compound, system, method, remark, result
amorphous In-Ga-Zn oxide (In:Ga:Zn = 1:3:2), "O atom (of a hydroxyl; neighbours In at 2.09 Å (which has 5 O), In at 2.16 Å (6 O); H at 0.986 Å; 0.99 Å from the defect) at interstitial H (charge +1; as a hydroxyl; nearest metals Ga at 2.4 Å, In at 2.5 Å, In at 2.5 Å, Zn at 2.7 Å and Ga at 2.9 Å), 1 eV broadening, energy scale calibrated to ZnO's measured peak", LAK with a full core hole on r2SCAN geometries, not checked against measurements; a learned potential made the glass, "O K-edge XAS peak cross-section (1st of 4 peaks) 0.64 Mb; oxygen K-edge photoabsorption cross section at peak 2 of 4 1.18 Mb; O K-edge XAS peak height (absolute cross section, 3rd of 4 peaks) 1.01 Mb; O K-edge NEXAFS peak height (absolute cross section, 4th of 4 peaks) 0.43 Mb"
the aqueous cleavage of the Ge-Si bond of GeH2(SiH3)-SiH3 (a cluster model of SiGe) by HF, "4 further explicit waters, etchant at 1 mol/L, direct path with no adduct", ωB97M-V/SMD//B3LYP-D4, this method missed its lab check, "relative Gibbs energy of the pre-reactive complex (25 °C, separated reactants as zero) 29.5 kJ mol⁻¹; ΔG‡ relative to separated reactants (Ge–F forming, Ge–Si breaking, 4 H transfers, 25 °C) 172.1 kJ mol⁻¹; free energy of the product complex with respect to the isolated reactants at 25 °C 17.2 kJ mol⁻¹"
formation of SiH₂ClSiCl₃ from SiHCl₃ and SiHCl via gas-phase insertion, -, ωB97X-D3(BJ), -, reacting Si-H bond length in reactant 1 1.47 Å; Mayer bond order of the reacting Si-H bond in the first reactant 0.94; Hirshfeld charge of Si in the first reactant 0.35 e
Ga₂O₃ (amorphous), "O atom (bonded to 3 Ga; to 4 Ga without the defect; 3.62 Å from the defect) at an O vacancy (charge +2; the missing O was bonded to 2 Ga; nearest metals Ga at 2.5 Å, Ga at 2.9 Å, Ga at 3.2 Å, Ga at 3.4 Å and Ga at 3.6 Å)", LAK on r2SCAN geometries, such values missed their lab check; a learned potential made the glass; includes a lasting rearrangement of the glass, ¹⁷O quadrupole coupling constant (C_Q) 6.15 MHz
Si-I, "Pt–Te complex (Pt_Si–Te_Si), net spin moment: 1 μB for charge +1, 0 μB for charge 0", r2SCAN meta-GGA, "the spin is unsure; from an extrapolated curve; such barriers missed their lab check, and real ones can be far lower", "E_b,n (classical, CC diagram, q = +1 before capture) 0.09 eV; classical hole trapping barrier from configuration-coordinate potential energy curves, defect charge 0 before capture 0.13 eV"
Mo at the Σ3 (112)[11̄0] coherent twin boundary in bcc W, "substitutional at W site, 8.13 solute atoms/nm²", r2SCAN + Landauer transport, this method missed its lab check on pure metals' clean boundaries; the functionals differ widely on the added resistance; may not be converged, added area-specific resistance vs. the undoped boundary 0.029 fΩ m²; specific resistance 1.02 fΩ m²; mean electron reflection probability 46.2 %; area-normalized Landauer conductance 0.4506 ×10¹⁵ S/m²
a-GaZnO (Ga:Zn = 2:1), "Ga atom (bonded to 4 O; to 5 O without the defect; 2.53 Å from the defect) at an O vacancy (charge 0; the missing O was bonded to 2 Ga and 2 Zn; nearest metals Zn at 1.6 Å, Zn at 1.6 Å, Ga at 1.9 Å, Ga at 2.5 Å and Ga at 3.5 Å)", r2SCAN meta-GGA, not checked against measurements; a learned potential made the glass; with the core hole its sign may differ, "initial-state Ga 1s core-level binding energy shift relative to the Ga average in the defect-free film 0.27 eV; ΔE_B(Ga 1s, initial state) with respect to the same site in the defect-free cell 0.06 eV"
bilayer of MoSiGeN4 (N-Ge-N-Mo-N-Si-N from the bottom) on WSi2N4 sliding from AbBcBbA BaAcAaB to AbBcBbA CbBaBbC stacking, "sites labeled bottom to top, uppercase for anions and lowercase for cations, strained to the same lattice parameter", rev-vdW-DF2, not checked against measurements; this method probably binds layers somewhat too strongly, interlayer binding energy (in AbBcBbA BaAcAaB stacking) 24.37 meV/Å²; sliding barrier (out of AbBcBbA BaAcAaB stacking) 35.91 meV per unit cell; sliding barrier per area (out of AbBcBbA BaAcAaB stacking) 4.828 meV/Å²; sliding barrier (out of AbBcBbA CbBaBbC stacking) 0.93 meV per unit cell
"thermal ALD of Co on Co(0001) from Co(tmeda)Cl2, then O2, then NH3", "doses: 10 Pa for 2 s then 100 Pa for 10 s then 100 Pa for 10 s, with 5 s purges, tmeda: tetramethylethylenediamine", a mean-field microkinetic model on rev-vdW-DF2 (worse than guessing on published processes), "this model missed its lab check; depends on steps whose barriers are unknown; may miss an oxide, with no Hubbard U; the model has no sink for the precursor's carbon, so any that stays limits growth; no growth of Co, with solid Co3O4 favoured; that may be false, as this functional puts deposition too far uphill", net growth per cycle (GPC) of Co at 100 °C 0.00 atoms/nm²
a-InGaO (In:Ga = 1:2), "O atom (bonded to 3 Ga at 1.87 to 2.15 Å), quenched, defect-free, sample ID 7", r2SCAN meta-GGA, such values missed their lab check; a learned potential made the glass, ¹⁷O quadrupole coupling constant (C_Q) 4.40 MHz; quadrupolar asymmetry 0.89
gas-phase dissociative ionization e⁻ + SeH(NHtBu) → Se(NHtBu)⁺ + H + 2 e⁻, -, B2GP-PLYP-D3(BJ)//ωB97X-D3(BJ), not checked against measurements, minimum energy thermochemically required for the reaction at 0 K 10.28 eV
an extra Mg atom in amorphous Ru72B28, "relaxed from the largest voids, mean over sites", PBEsol on r2SCAN geometries, the same calculation in r2SCAN missed its lab check; a learned potential made the glass; other atoms move most in some hops; single hops understate the barrier to diffusion, "single-hop diffusion barrier, easiest hop 2.17 eV"
amorphous SiO₂ terminated with free OH groups at 1.4 per nm², "etch step (*O)3Si(OH) + HF(g) + NH3(g) → (*O)3SiF + H2O(g) + NH3(g) (HF replacing OH, with NH3 as the proton's relay), four-coordinate Si site, Si-O = 1.62/1.63/1.65/1.66 Å in the initial state, 1.62 Å bond dissociates, 1.45 nm² periodic cell", HSE06-D3(BJ)//r2SCAN+rVV10, "r2SCAN+rVV10 missed its lab check on barriers; a lower path may exist; one patch of a glass that a learned potential made; one site of one small amorphous model; the surface is metastable, as it has a lower form", "E_act (adsorbed reactants → TS) 0.76 eV; transition state energy E_TS referenced to the free reactants -0.67 eV; reverse barrier from an intermediate 0.44 eV; overall energy barrier (largest increase from any state to a subsequent one, including desorption) 1.07 eV"
"bare cubic TaN(100), distorted", "surface Ta atom (bonded to 5 N, and to Cl of the adsorbate; 0.7 Å below the adsorbate-free surface's top heavy atom; one of 2 alike) beside intact adsorbed WCl5, coverage 0.65 per nm²", RPBE ΔSCF on r2SCAN+rVV10 geometries, "its lab check passed, but had no case like this; the thin slab distorts; the surface is metastable, as it has a lower form; the slab is probably too thin, so it may be 0.4 eV off; its calibration, in a metal, may not carry over", "E_B(Ta 4f7/2) (E_F = 0, calibrated to one experimental line) 23.89 eV"
"MoSi₂(110) surface step SiCl₂F(a) → SiCl₂(a) + F(a) (tetragonal phase, Mo/Si-terminated)", -, rev-vdW-DF2, not checked against measurements, "reaction energy E_rxn, non-interacting separate adsorbates 0.56 eV"
Si₃H₈ adsorbed on Si-terminated PtSi(011) (axes b < a < c) precovered with 6.3 Cl per nm², A = 1.58 nm², rev-vdW-DF2, -, net charge of the adsorbed species by Bader analysis 0.02 e; change in work function due to adsorption 0.04 eV; ω_max of the adsorbate (harmonic) 2157 cm-1